Calculated properties

Calculations on an extra La atom in amorphous GeO2 (charge 0, mean over cells' lowest sites) with DFT (r2SCAN) (remark: this method missed its lab check; a learned potential made the glass; charge or spin leaves the guest in some cells) yield a distance from La to its nearest neighbor of 2.18 Å.